DFT results

Bi$_{2}$Sr$_{2}$O$_{7}$ (Imma) (uniaxially strained by -2.4% along [001]) was studied in CHGNet 0.3.0 (machine-learned potential), where its lowest optical phonon at the zone centre (negative if imaginary) equals -62.05 cm⁻¹.